First-principles data

DFT (r2SCAN) predicts that an O atom (bonded to 2 In and 1 Ga; to 3 In and 1 Ga without the defect; 2.80 Å from the defect) at an O vacancy (charge +2; the missing O was bonded to 1 In and 2 Ga; nearest metals Ga at 2.6 Å, In at 2.7 Å, In at 2.9 Å, Ga at 2.9 Å and Ga at 3.5 Å) in amorphous In-Ga-O with In:Ga = 2:1 (remark: not checked against measurements; a learned potential made the glass; includes a lasting rearrangement of the glass; without the cell's charged background, about 0.2 eV higher per unit of positive charge; with the core hole its sign may differ) has an O 1s XPS binding energy shift (initial-state approximation) referenced to the mean of all O sites in the defect-free film of 0.14 eV and an O 1s binding energy shift in the initial-state approximation, relative to the same atom without the defect of -0.46 eV.
DFT (r2SCAN) predicts that an O atom (bonded to 3 In and 1 Zn; 3.70 Å from the defect) at an O vacancy (charge +2; the missing O was bonded to 3 In and 1 Zn; nearest metals In at 2.0 Å, Zn at 2.4 Å, In at 2.5 Å, In at 2.6 Å and Zn at 3.2 Å) in amorphous In-Zn-O with In:Zn = 2:1 (remark: not checked against measurements; a learned potential made the glass; without the cell's charged background, about 0.2 eV higher per unit of positive charge; with the core hole its sign may differ) has an O 1s XPS binding energy shift (initial-state approximation) referenced to the mean of all O sites in the defect-free film of 0.08 eV and an O 1s binding energy shift in the initial-state approximation, relative to the same atom without the defect of -0.26 eV.
DFT (r2SCAN) gives an O atom (of a hydroxyl; neighbours Ga at 1.91 Å (which has 4 O), Ga at 1.93 Å (4 O); H at 0.980 Å; 0.98 Å from the defect) at interstitial H (charge -1; as a hydroxyl; nearest metals Ga at 2.4 Å, Ga at 2.4 Å, Zn at 2.6 Å, Ga at 3.2 Å and Ga at 3.3 Å) in a-InGaZnO4 model prepared by cooling at 3 K/ps (remark: not checked against measurements; a learned potential made the glass; it may ionize in a larger cell; metals trap two of the electrons, and in HSE06 such forms are almost never as stable as charge +1; without the cell's charged background, about 0.2 eV higher per unit of positive charge; with the core hole its sign may differ) an O 1s XPS binding energy shift (initial-state approximation) referenced to the mean of all O sites in the defect-free film of 1.35 eV and an O 1s binding energy shift in the initial-state approximation, relative to the same atom without the defect of 0.88 eV.
DFT (r2SCAN) gives an O atom (neighbours Ga at 1.80 Å (which has 4 O), Ga at 1.85 Å (4 O), In at 2.28 Å (5 O); 3.38 Å from the defect) at an O vacancy (charge +2; the missing O was bonded to 1 In and 2 Ga; nearest metals Ga at 2.4 Å, In at 2.5 Å, Ga at 3.4 Å, In at 3.4 Å and Ga at 3.4 Å) in amorphous In-Ga-Zn oxide (In:Ga:Zn = 2:3:1) (remark: not checked against measurements; a learned potential made the glass; includes a lasting rearrangement of the glass; without the cell's charged background, about 0.2 eV higher per unit of positive charge; with the core hole its sign may differ) an O 1s XPS binding energy shift (initial-state approximation) referenced to the mean of all O sites in the defect-free film of -0.28 eV and an O 1s binding energy shift in the initial-state approximation, relative to the same atom without the defect of 0.48 eV.
DFT (r2SCAN) predicts that an O atom (bonded to 1 Ga and 3 Zn; 2.91 Å from the defect) at an O vacancy with one H 2.1 Å away (charge -1; as H on metal; the missing O was bonded to 2 Ga and 1 Zn; the metals nearest to the vacant site are Ga at 1.4 Å, Ga at 1.4 Å, Zn at 2.1 Å, In at 3.1 Å and Zn at 3.1 Å) in amorphous In-Ga-Zn-O (In:Ga:Zn = 1:1:2) (remark: not checked against measurements; a learned potential made the glass; metals trap two of the electrons, and in HSE06 such forms are almost never as stable as charge +1; without the cell's charged background, about 0.2 eV higher per unit of positive charge; with the core hole its sign may differ) has an O 1s XPS binding energy shift (initial-state approximation) referenced to the mean of all O sites in the defect-free film of 0.24 eV and an O 1s binding energy shift in the initial-state approximation, relative to the same atom without the defect of 0.33 eV.
DFT (r2SCAN) predicts that an O atom (bonded to 1 In and 3 Zn; 3.16 Å from the defect) at an O vacancy holding two H (charge +2; as one H on metal and a hydroxyl; the missing O was bonded to 2 In and 2 Zn; nearest metals Zn at 1.9 Å, In at 2.4 Å, Zn at 2.7 Å, In at 2.7 Å and Zn at 3.1 Å) in amorphous In-Zn-O with In:Zn = 1:2 (remark: not checked against measurements; a learned potential made the glass; without the cell's charged background, about 0.2 eV higher per unit of positive charge; with the core hole its sign may differ) has an O 1s XPS binding energy shift (initial-state approximation) referenced to the mean of all O sites in the defect-free film of 0.15 eV and an O 1s binding energy shift in the initial-state approximation, relative to the same atom without the defect of 0.10 eV.
DFT (r2SCAN) predicts that an O atom (bonded to 2 In, 1 Ga and 1 Zn; 3.98 Å from the defect) at interstitial H (charge +1; as a hydroxyl; nearest metals In at 2.4 Å, In at 2.6 Å, Ga at 3.0 Å, In at 3.1 Å and In at 3.3 Å) in amorphous In-Ga-Zn-O (In:Ga:Zn = 3:2:1) (remark: not checked against measurements; a learned potential made the glass; without the cell's charged background, about 0.2 eV higher per unit of positive charge; with the core hole its sign may differ) has an O 1s XPS binding energy shift (initial-state approximation) referenced to the mean of all O sites in the defect-free film of -0.07 eV and an O 1s binding energy shift in the initial-state approximation, relative to the same atom without the defect of 0.01 eV.
DFT (r2SCAN) predicts that an O atom (bonded to 1 In and 2 Ga; 3.74 Å from the defect) at interstitial H (charge +1; as a hydroxyl; nearest metals Ga at 2.4 Å, Ga at 2.5 Å, Ga at 2.6 Å, In at 2.8 Å and Ga at 2.8 Å) in amorphous In-Ga-O with In:Ga = 1:5 (remark: not checked against measurements; a learned potential made the glass; without the cell's charged background, about 0.2 eV higher per unit of positive charge; with the core hole its sign may differ) has an O 1s XPS binding energy shift (initial-state approximation) referenced to the mean of all O sites in the defect-free film of 0.14 eV and an O 1s binding energy shift in the initial-state approximation, relative to the same atom without the defect of 0.19 eV.
DFT (r2SCAN) gives an O atom (bonded to 2 In and 2 Ga; to 2 In and 1 Ga without the defect; 3.42 Å from the defect) at an O vacancy holding two H (charge 0; as two H on metals; the missing O was bonded to 3 Ga; nearest metals Ga at 1.6 Å, Ga at 2.1 Å, Ga at 2.4 Å, In at 3.3 Å and Ga at 3.4 Å) in amorphous In-Ga-O with In:Ga = 1:1 (remark: not checked against measurements; a learned potential made the glass; includes a lasting rearrangement of the glass; with the core hole its sign may differ) an O 1s XPS binding energy shift (initial-state approximation) referenced to the mean of all O sites in the defect-free film of -0.14 eV and an O 1s binding energy shift in the initial-state approximation, relative to the same atom without the defect of 0.17 eV.
DFT (r2SCAN) gives an O atom (of a hydroxyl; neighbours Zn at 2.01 Å (which has 4 O), Zn at 2.10 Å (4 O), In at 2.15 Å (5 O); H at 0.997 Å; 1.0 Å from the defect) at interstitial H (charge +1; as a hydroxyl; nearest metals Zn at 2.4 Å, Zn at 2.4 Å, Zn at 2.5 Å, Zn at 2.6 Å and Zn at 2.7 Å) in amorphous In-Zn-O with In:Zn = 1:5 (remark: not checked against measurements; a learned potential made the glass; includes a lasting rearrangement of the glass; without the cell's charged background, about 0.2 eV higher per unit of positive charge; with the core hole its sign may differ) an O 1s XPS binding energy shift (initial-state approximation) referenced to the mean of all O sites in the defect-free film of 0.99 eV and an O 1s binding energy shift in the initial-state approximation, relative to the same atom without the defect of 0.97 eV.
DFT (r2SCAN) gives an O atom (bonded to 2 Ga and 1 Zn; 3.21 Å from the defect) at interstitial H (charge -1; as H on metal; nearest metals Zn at 1.6 Å, Zn at 1.8 Å, Ga at 2.9 Å, Zn at 3.2 Å and Zn at 3.3 Å) in amorphous Ga-Zn-O with Ga:Zn = 1:1 (remark: not checked against measurements; a learned potential made the glass; usually not the lowest form at this charge; without the cell's charged background, about 0.2 eV higher per unit of positive charge; with the core hole its sign may differ) an O 1s XPS binding energy shift (initial-state approximation) referenced to the mean of all O sites in the defect-free film of 0.04 eV and an O 1s binding energy shift in the initial-state approximation, relative to the same atom without the defect of 0.02 eV.
DFT (r2SCAN) gives an O atom (bonded to 2 In and 2 Zn; 2.74 Å from the defect) at an O vacancy with one H 2.2 Å away (charge -1; as H on metal; the missing O was bonded to 2 In and 1 Zn; the metals nearest to the vacant site are In at 1.6 Å, In at 1.8 Å, Zn at 2.3 Å, In at 3.2 Å and In at 3.3 Å) in amorphous In-Zn-O with In:Zn = 1:1 (remark: not checked against measurements; a learned potential made the glass; the structure isn't a minimum in HSE06; it may ionize in a larger cell; metals trap two of the electrons, and in HSE06 such forms are almost never as stable as charge +1; without the cell's charged background, about 0.2 eV higher per unit of positive charge; with the core hole its sign may differ) an O 1s XPS binding energy shift (initial-state approximation) referenced to the mean of all O sites in the defect-free film of 0.08 eV and an O 1s binding energy shift in the initial-state approximation, relative to the same atom without the defect of 0.14 eV.
DFT (r2SCAN) predicts that an O atom (bonded to 4 In; 3.43 Å from the defect) at two interstitial H from a split H2 (charge 0; as one H on metal and a hydroxyl; the metals nearest to either H are In at 1.9 Å, In at 2.4 Å, Ga at 2.4 Å, In at 2.5 Å and In at 2.9 Å) in amorphous In-Ga-O with In:Ga = 3:1 (remark: not checked against measurements; a learned potential made the glass; with the core hole its sign may differ) has an O 1s XPS binding energy shift (initial-state approximation) referenced to the mean of all O sites in the defect-free film of 0.15 eV and an O 1s binding energy shift in the initial-state approximation, relative to the same atom without the defect of 0.08 eV.
DFT (r2SCAN) predicts that an O atom (bonded to 4 In; 3.92 Å from the defect) at an O vacancy holding two H (charge +2; as one H on metal and a hydroxyl; the missing O was bonded to 3 In; nearest metals In at 2.0 Å, In at 2.3 Å, In at 2.7 Å, Zn at 2.8 Å and In at 3.5 Å) in amorphous In-Zn-O with In:Zn = 5:1 (remark: not checked against measurements; a learned potential made the glass; without the cell's charged background, about 0.2 eV higher per unit of positive charge; with the core hole its sign may differ) has an O 1s XPS binding energy shift (initial-state approximation) referenced to the mean of all O sites in the defect-free film of 0.06 eV and an O 1s binding energy shift in the initial-state approximation, relative to the same atom without the defect of 0.06 eV.
DFT (r2SCAN) predicts that an O atom (bonded to 1 Ga and 3 Zn; 3.04 Å from the defect) at an O vacancy (charge +2; the missing O was bonded to 1 In, 2 Ga and 1 Zn; nearest metals Ga at 2.1 Å, Ga at 2.3 Å, In at 2.7 Å, Ga at 3.0 Å and Zn at 3.0 Å) in amorphous In-Ga-Zn-O (In:Ga:Zn = 2:1:1) (remark: not checked against measurements; a learned potential made the glass; includes a lasting rearrangement of the glass; without the cell's charged background, about 0.2 eV higher per unit of positive charge; with the core hole its sign may differ) has an O 1s XPS binding energy shift (initial-state approximation) referenced to the mean of all O sites in the defect-free film of 0.63 eV and an O 1s binding energy shift in the initial-state approximation, relative to the same atom without the defect of 0.13 eV.
DFT (r2SCAN) predicts that an O atom (bonded to 4 In; 3.95 Å from the defect) at interstitial H (charge +1; as a hydroxyl; nearest metals In at 2.4 Å, In at 2.7 Å, In at 2.8 Å, In at 2.9 Å and In at 3.7 Å) in In2O3 (amorphous) (remark: not checked against measurements; a learned potential made the glass; without the cell's charged background, about 0.2 eV higher per unit of positive charge; with the core hole its sign may differ) has an O 1s XPS binding energy shift (initial-state approximation) referenced to the mean of all O sites in the defect-free film of -0.57 eV and an O 1s binding energy shift in the initial-state approximation, relative to the same atom without the defect of 0.06 eV.